Calculated properties

Q: What does PW91 give for Ge$_2$NiPt$_3$Si$_2$ (Pm) ((001) biaxial strain, ε = -4.5%)?
A: The computed band gap is 0.00 eV.

Q: What does DFT (r2SCAN) give for NbWAs2P2 (Cm) (+3% uniaxial strain along [001], other dimensions held)?
A: The computed band gap is 0.00 eV.

Q: What does hybrid DFT (HSE06) give for ordered Al$_{1.5}$In$_{0.5}$NAs (P3m1) (P3m1-ordered, unlike-pair fraction 6%) (remark: doubtful: the step to a band edge, which was taken from another method's bands, may not hold here)?
A: The computed band gap is 0.00 eV.

Q: What does MS2 give for MgO$_2$Pb (P4mm)?
A: The computed band gap is 1.93 eV.

Task: estimate the MS2 result for CaSc2Sn2 (P4mm) (at 2 GPa) (remark: doubtful: the gap is so narrow that the bands may be crossed or inverted).
Answer: computed band gap 0.13 eV

Q: What does DFT-PBEsol give for HfN$_2$Nb (P$\bar{3}$m1)?
A: The computed band gap is 0.00 eV.

Q: What does HSE06@PBE give for rock-salt GaN ((001) biaxial strain, ε = -1.5%) (remark: doubtful: the step to a band edge, which was taken from another method's bands, may not hold here)?
A: The computed band gap is 1.37 eV.
Measurements on unstrained GaN (phase not stated) find a band gap of 3.5 eV (300 K, direct, approximate).

Q: What does DFT (LDA) give for ordered Mg$_{0.25}$Cd$_{0.25}$Zn$_{0.5}$O (Cm)?
A: The computed band gap is 0.67 eV.

Task: estimate the hybrid DFT (HSE06) result for InN$_6$Sc$_2$Y$_3$ (P3m1).
Answer: computed band gap 1.43 eV

Task: estimate the hybrid DFT (HSE06) result for ordered InP$_{0.5}$As$_{0.5}$ (P$\bar{4}$m2) (uniaxial strain ε = +3% along [001]).
Answer: computed band gap 0.79 eV

Q: What does PBEsol0 give for ordered Sn$_{0.25}$Si$_{0.75}$ (R3m) (uniaxial strain ε = -1.5% along [0001])?
A: The computed band gap is 1.25 eV.

Task: estimate the DFT-PBEsol result for K4HI3 (P4/mmm).
Answer: computed band gap 3.10 eV